DFT results

Compound & System & Method & Remark & Shortest bond from adsorbate S to surface Hf [Å] \\
\hline
EtSH adsorbed on fluorinated monoclinic HfO2(-111), with 18.3 F per nm² & adsorbed without dissociation, 0.76/nm² & r2SCAN+rVV10 & the surface is metastable, as it has a lower form; a bond of the surface opens & 2.91 \\